## HfMoO4 (I41/amd), (110) surface, 7.0 Å film
N12 results
net spin moment: 0.33 μ_B/atom

## MnNi3 (R-3m), (0001) surface, 10.1 Å film
r2SCAN results
net spin moment: 1.48 μ_B/atom

## Ir$_8$Rh$_2$Co (C2/m)
r²SCAN-L results
net spin moment: 0.14 μ_B/atom

## BaSr$_2$CrF$_8$ (P-1), (110) surface, 7.1 Å thick film
r2SCAN results
net spin moment: 0.33 μ_B/atom

## CoPd$_4$Ni$_3$ (P3m1)
HSE06 results
net spin moment: 0.77 μ_B/atom

## BaMnPtO$_6$ (P312)
BLYP results
net spin moment: 0.11 μ_B/atom

## VSnSe4 (C2/m)
HSE06+D3(BJ) results
net spin moment: 0.17 μ_B/atom

## SrMnTeO6 (P312)
PBEsol results
net spin moment: 0.33 μ_B/atom

## CoPd3 (I4/mmm), (100) surface, 5.7 Å film
LDA results
net spin moment: 0.76 μ_B/atom

## CoI$_2$O$_6$ (P2$_1$)
PBEsol results
net spin moment: 0.33 μ_B/atom

## InCrO$_3$ (R-3)
mBEEF results
net spin moment: 0.60 μ_B/atom

## IrCo$_2$Pt (R-3m), (11-20) surface, 6.6 Å thick film
SOGGA results
net spin moment: 1.14 μ_B/atom

## HfCrRuAl (F-43m), (110) surface, 6.6 Å film
PBEsol results
net spin moment: 0.74 μ_B/atom

## NaNiO$_2$ (P2$_1$/c), (110) surface, 11.7 Å thick film
HSEsol results
net spin moment: 0.25 μ_B/atom

## RuBiO$_4$ (Cmcm)
PBEsol results
net spin moment: 0.10 μ_B/atom

## MgMnAu$_2$ (P4/mmm)
PBEsol+SOC results
net spin moment: 1.02 μ_B/atom

## Zr$_3$TiFe$_2$As$_3$ (Amm2)
PBEsol results
net spin moment: 0.30 μ_B/atom

## NpO$_2$F$_2$ (R-3m)
HSE12s results
net spin moment: 0.20 μ_B/atom

## Sr$_2$ZrMnO$_6$ (Fm-3m)
r²SCAN+SOC results
remark: not the ground state
net spin moment: 0.30 μ_B/atom

## CoAs$_2$O$_6$ (P-31m), (11-20) surface, 4.8 Å thick film
HSE06 results
remark: not the ground state
net spin moment: 0.33 μ_B/atom

## Ta2WVS8 (Pmm2)
rVV10 results
net spin moment: 0.15 μ_B/atom

## ZrNb2CrC4 (R3m), (11-20) surface, 6.3 Å film
r2SCAN results
remark: doubtful
net spin moment: 0.08 μ_B/atom

## RePtFe2 (C2/m)
PBEsol results
remark: not the ground state
net spin moment: 0.40 μ_B/atom

## WCo$_2$Pt (I-4m2), (100) surface, 5.5 Å thick film
PBEsol results
net spin moment: 0.47 μ_B/atom